First-principles data

Calculations on As in an interstitial position (Asᵢ) in Ca₂Bi₁₀O₁₇ in P1, triclinic with the study of a defect (r2SCAN+rVV10, against HSE06's band edges) yield a defect formation energy E_f (E_F at midgap, most favorable chemical potentials) of 1.77 eV and an interstitial formation energy at mid-gap (elemental reference) of 0.62 eV. With HSE06, we obtain for Mg₇PtV₈O₁₆ in P-1, triclinic a density of 5.44 g/cm³ and a decomposition energy (negative if stable) of 200 meV per atom. Calculations on NaTaO₂ in P6₃/mmc, hexagonal with r²SCAN yield a ΔH_f of -2.4 eV/atom. With r²SCAN, we obtain for BaCu₄Ge₂ in R-3m, rhombohedral a density of 7.09 g/cm³, a decomposition energy (negative if stable) of 47 meV per atom, an E_coh of 3.85 eV/atom and a total density of states (TDOS) at E_F of 0.33 per eV per atom. With r²SCAN, we obtain for a (113) slab of Mg₆Ag₃Cd in P2₁/m, monoclinic an electron work function of 4.0 eV. Calculations on the (001) surface of CaAl12 in I4/mmm with r²SCAN yield an E_surf of 0.9 J m-2. With HSE06 (on a learned potential's structures, which DFT didn't relax again where its forces were small, with any size correction from that potential's own relaxations, and in HSE06's lattice), we obtain for CdCN₂ in R-3m, rhombohedral (remark: here with no correction for the supercell's size) a copper interstitial migration energy along the most favorable pathway (HSE06) of 0.55 eV. Calculations on Gd2NiPtO6 in P21/c with r²SCAN (remark: the magnetic order is undecided) yield a site magnetic moment (max.) of 6.85 μ_B, a saturation magnetization of 1.60 T and an energy change from FM to the most stable non-FM ordering of 0.0 meV per magnetic atom. With r2SCAN+rVV10, we obtain for a (100) slab of Na₆SrBr₈ in Fm-3m, cubic (remark: from the mean of two faces 0.3 eV apart) a semi-local DFT electron affinity (EA) of 1.71 eV and an ionization potential (semilocal DFT) of 6.70 eV. Calculations on Ti₁₆Ge₂₄Si₈F in P1, triclinic (without spin polarization) with r²SCAN yield a density of 6.07 g/cm³, an E_coh of 4.63 eV/atom and a total density of states (TDOS) at E_F of 0.329 per eV per atom. With r²SCAN, we obtain for Bi₈Rh₈O₂₇ in P-4m2, tetragonal a ΔH_f of -1.1 eV/atom. With an optimally tuned hybrid (PBE-based, with a spin-orbit correction), we obtain for PbSb2O6-type CaSb2O6 in P-31m a calculated direct–fundamental bandgap difference (optimally tuned hybrid functional) of 0.31 eV. Calculations on a (11-20) slab of YCo(CN)₆ in P6₃/mmc, hexagonal (without spin polarization) with r²SCAN yield an E_surf of 0.8 J m-2. Calculations on the (121) surface of ErCrO3 in Pnma with the study of adsorption in HSE06+D4 (starting from r2SCAN's structures) yield a ΔE_H* (HSE06+D4) of -0.93 eV. With r²SCAN, we obtain for CaZrN2 in R-3m a density of 4.98 g/cm³, a decomposition energy (negative if stable) of -158 meV per atom and an E_coh of 6.10 eV/atom. With r²SCAN, we obtain for H in an interstitial position (Hᵢ) in Co₄Al₅Si in P3m1, trigonal a H–host binding energy for a single guest atom of 0.12 eV, a V(host + one H atom) − V(host) of 1.6 Å3 and a net cell magnetic moment change ΔM for one added H atom of -1.14 μ_B.